With RPBE//rev-vdW-DF2, we obtain for HF on Si-terminated Mo5Si3(110) (remark: the same calculation in rev-vdW-DF2 missed its lab check) an E_ad (negative = bound) of -0.06 eV.
Calculations on NH adsorbed on α-quartz SiO2(0001) with 9.7 geminal silanols per nm² (coverage 0.70 per nm², intact) with ωB97M-V//r2SCAN+rVV10 (remark: the same calculation in r2SCAN+rVV10 missed its lab check; at best metastable, as a reacted form is lower in r2SCAN+rVV10) yield an energy of adsorption, negative when adsorption is favorable of -0.32 eV.
With HSE06-D3//r2SCAN+rVV10, we obtain for aniline adsorbed on bare GaN(10-10) (molecular adsorbate, areal density 1.01 nm⁻²) (remark: not checked against measurements) an energy of adsorption, negative when adsorption is favorable of -2.14 eV.
With HSE06-D3//r2SCAN+rVV10, we obtain for Zr(NMe2)4 adsorbed on bare Ge(100), with buckled dimers (p(2×2)) (molecular adsorbate, areal density 0.78 nm⁻²) (remark: the same calculation in r2SCAN+rVV10 missed its lab check) an energy of adsorption, negative when adsorption is favorable of -3.06 eV.
With RPBE//rev-vdW-DF2, we obtain for ruthenium acetylacetonate Ru(acac)3 on ruthenium (0001) precovered with hydrogen at 5.0 atoms/nm² (1.59 nm² cell, acac: acetylacetonate) (remark: the same calculation in rev-vdW-DF2 missed its lab check on clean surfaces; the search may have missed a lower arrangement of the layer) an E_ad (negative = bound) of 1.36 eV and an E_ads − E_ads(clean surface), positive if weaker of 0.31 eV.
With ωB97M-V//r2SCAN+rVV10, we obtain for atomic N adsorbed on Si0.5Ge0.5(100)-(2×1), with one Cl on each dimer atom (coverage 0.82 per nm²) (remark: not checked against measurements; one random arrangement of the alloy; a bond of the surface opens) an energy of adsorption, negative when adsorption is favorable of -4.56 eV and an energy of adsorption from half an isolated N2 molecule of 0.45 eV.
With HSE06-D3//r2SCAN+rVV10, we obtain for MeSH adsorbed on fluorinated α-Al2O3(0001), with 15.3 bridging F per nm² (molecular adsorbate, areal density 0.73 nm⁻²) (remark: not checked against measurements) an energy of adsorption, negative when adsorption is favorable of -0.29 eV.
Calculations on HCl on mono-F-terminated Si(100)-(2×1), both dimer atoms carrying one F each (molecular adsorbate, areal density 0.85 nm⁻²) with RPA+rSE@PBEsol//r2SCAN+rVV10 (remark: not checked against measurements) yield an energy of adsorption, negative when adsorption is favorable of -0.24 eV.
With optB88-vdW//rev-vdW-DF2, we obtain for CH3NCH2 adsorbed on C54-TiSi2(111) with Si termination (remark: the same calculation in rev-vdW-DF2 missed its lab check) an E_ad (negative = bound) of -1.73 eV and a formation energy taking CH4(g), NH3(g) and H2(g) as reference states of 1.32 eV.
With rev-vdW-DF2//r2SCAN+rVV10, we obtain for COS adsorbed on bare monoclinic HfO2(-111) (coverage 0.76 per nm², intact) (remark: not checked against measurements) an energy of adsorption, negative when adsorption is favorable of -1.11 eV.
With RPBE//rev-vdW-DF2, we obtain for Al(Me-amd)Cl2 on Al3Sc(111) terminated by both Al and Sc (Me-amd: N,N'-dimethylacetamidinate) (remark: the same calculation in rev-vdW-DF2 missed its lab check; a pose with a barely broken bond is lower; some starts fell apart, so it may be short-lived) an E_ad (negative = bound) of 0.05 eV and a formation energy relative to Al(s), CH4(g), NH3(g), HCl(g) and H2(g) of 2.06 eV.
With RPBE//rev-vdW-DF2, we obtain for Al(iPr-amd)(C2H5)2 adsorbed on Al-terminated θ-CuAl2(001) (iPr-amd: N,N'-diisopropylacetamidinate) (remark: the same calculation in rev-vdW-DF2 missed its lab check) an E_ad (negative = bound) of 1.39 eV and an E_f (vs. Al(s), CH4(g), NH3(g), H2(g)) of 11.95 eV.
With CCSD(T)-corrected RPA+rSE//r2SCAN+rVV10, we obtain for RuO4 on β-Si3N4(0001) with surface coverages of 6.0 OH/nm² and 6.0 NH/nm² (molecular adsorbate, areal density 0.67 nm⁻²) (remark: not checked against measurements; the surface is metastable, as it has a lower form) an energy of adsorption, negative when adsorption is favorable of -0.44 eV.
Calculations on C2H2 adsorbed on Al/Ir-terminated IrAl(110) with r2SCAN+rVV10//rev-vdW-DF2 (remark: the same calculation in rev-vdW-DF2 missed its lab check) yield an E_ad (negative = bound) of -3.10 eV and a formation energy w.r.t. CH4(g) + H2(g) of 1.81 eV.
With RPBE-D3//r2SCAN+rVV10, we obtain for the H2S/InAs(110) adsorption system with a bare substrate (molecular adsorbate, areal density 0.64 nm⁻²) (remark: the same calculation in r2SCAN+rVV10 missed its lab check) an energy of adsorption, negative when adsorption is favorable of -0.65 eV.
Calculations on C6H6 adsorbed on Si-terminated tetragonal WSi2(112) with RPBE//rev-vdW-DF2 (remark: the same calculation in rev-vdW-DF2 missed its lab check) yield an E_ad (negative = bound) of 0.11 eV and a formation energy w.r.t. CH4(g) + H2(g) of 7.11 eV.